| formula | system | theory | remark | result |
|---|---|---|---|---|
| gaseous MoO(EtCp)2 | - | ωB97X-D3(BJ) | - | net dipole moment 2.46 D |
| gaseous RhH(EtCp)(CH3)(CO) | - | ωB97X-D3(BJ) | - | net dipole moment 2.40 D |
| gaseous Sc(tBu)Cl2 | name: (tert-butyl)dichloroscandium | ωB97M-V without VV10//ωB97X-D3(BJ) | - | net dipole moment 3.34 D |
| gaseous W(PH2)Br4 | - | ωB97X-D3(BJ) | - | net dipole moment 1.91 D |
| gaseous RuH(Me-amd)2(CH3O)(CO) | Me-amd: N,N'-dimethylacetamidinate | ωB97X-D3(BJ) | - | net dipole moment 1.76 D |
| an isolated pair of neutral Tc and Re atoms | lowest electronic state found, positive if the Re end is positive | scalar-relativistic r²SCAN | - | net electric dipole at a pair distance of 0.35 Å 2.49 D; net electric dipole at a pair distance of 0.4 Å -0.99 D; net electric dipole at a pair distance of 0.45 Å -2.97 D; net electric dipole at a pair distance of 0.5 Å -0.15 D; net electric dipole at a pair distance of 0.6 Å -3.18 D; net electric dipole at a pair distance of 0.7 Å 0.62 D |
| gaseous PtH(CH3)2Br | - | ωB97X-D3(BJ) | - | net dipole moment 4.29 D |
| gaseous Rh(CH3)4F2 | - | ωB97X-D3(BJ) | a species has a lower, rearranged form | net dipole moment 5.22 D |
| gaseous singlet NiH(SiHCl2)Cl2 | - | ωB97X-D3(BJ) | spin-contaminated; a species has a lower, rearranged form; a species is a high-lying singlet, not what would really form | net dipole moment 1.45 D |
| gaseous InH2F | - | ωB97X-D3(BJ) | - | net dipole moment 3.07 D |
| gaseous TaH2(N(CH3)2)Cp2 | - | ωB97X-D3(BJ) | - | net dipole moment 2.67 D |
| gaseous SiH2ISiHCl2 | - | ωB97X-D3(BJ) | - | net dipole moment 1.06 D |
| gaseous NiClF | - | ωB97X-D3(BJ) | - | net dipole moment 0.58 D |
| gaseous MoH4Cl | - | ωB97X-D3(BJ) | - | net dipole moment 0.76 D |